DFT results

Zn4Ag5V in P4/mmm, #123 / HSEsol / total magnetic moment per atom 0.28 μB per atom
PbY2 in P4/nmm, #129, same cell size and shape as Y2Sb / PBEsol / bulk elastic modulus 72 GPa
Ca3Ag2Al in P4/mmm / r²SCAN / heat of formation -0.26 eV per atom
Cd4SSe2Te in P-4m2, -1% uniaxial strain along [001] / r²SCAN / average volume per atom 29.4 A^3/atom
YbTlS2 in P63/mmc, #194 / r²SCAN / electron band mass 0.41 mₑ
C6N6O3 in P21/c, #14, at p = 6 GPa / r2SCAN+D3(BJ) / calculated minimum vertical band gap 3.693 eV
Al4Ni2CoTi in P4/mmm, #123 / PET-OMat-S (machine-learned potential) / arithmetic mean of the Voigt and Reuss shear moduli 72.13 GPa / E_Hill 185.0 GPa / elastic stiffness constant C11 245.6 GPa / elastic stiffness constant C12 75.70 GPa / elastic stiffness constant C13 112.4 GPa / elastic stiffness constant C33 184.4 GPa
InB2NSb2 in P3m1 / PET-MAD-S 1.6 (machine-learned potential) / heat of formation 0.11 eV per atom